optB88-vdW//rev-vdW-DF2 run on Al(N(CH3)2)3 adsorbed on Al/Sc-terminated Al3Sc(111) precovered with 5.4 I per nm², 2.03 nm² cell (remark: a rough estimate, and no saddle) finished: molecular penetration barrier of the covering layer, gas-phase reference = 0.20 eV